Calculated properties

* calcium indium oxide [Fd3̄m]: HSE06 heat of formation -2.04 eV per atom